First-principles data

Cd3 Mn1 S4 (Amm2, orthorhombic) was studied in PET-OMat-S (machine-learned potential), where its bulk modulus B0 equals 54 GPa.

Within PET-OMat-S (machine-learned potential), O2 Pb1 Se1 Sn1 (P4/mmm, tetragonal) is found to have a bulk modulus B0 of 85 GPa.

Al2AsSb (P-4m2) was studied in PET-OMat-S (machine-learned potential), where its bulk modulus B0 equals 57 GPa.

Within MACE-MPA-0 (machine-learned potential), zinc blende SiGe (F4̄3m, cubic) is found to have a bulk modulus B0 of 75 GPa.

Within MACE-MPA-0 (machine-learned potential), As1 P1 Pb1 Zn1 (P3m1, trigonal) (on the lattice of ZnSnPAs) is found to have a bulk modulus B0 of 66 GPa.

Al1 As2 Ga2 P1 (P3m1, trigonal) was studied in MACE-MPA-0 (machine-learned potential), where its bulk modulus B0 equals 77 GPa.

Within DFT (LDA), S1 Se1 Sn3 Te1 (P3m1, trigonal) is found to have a bulk modulus B0 of 60 GPa.

Within optB86b-vdW, Mg3 O4 Zn1 (P4/mmm, tetragonal) is found to have a bulk modulus B0 of 164 GPa.

Within PET-MAD-S 1.6 (machine-learned potential), As1 Nb6 P5 (Cm, monoclinic) is found to have a bulk modulus B0 of 167 GPa.

Within SevenNet-0 (machine-learned potential), C (Fd-3m) is found to have a bulk modulus B0 of 392 GPa. When it is measured, the bulk modulus is 442 GPa (diamond).

Within PET-OMat-S (machine-learned potential), Ag3 Cu2 Ni1 Sn2 (Amm2, orthorhombic) is found to have a bulk modulus B0 of 89 GPa.

Within PET-OMat-S (machine-learned potential), Al2 In1 N6 Sc3 (C2, monoclinic) is found to have a bulk modulus B0 of 201 GPa.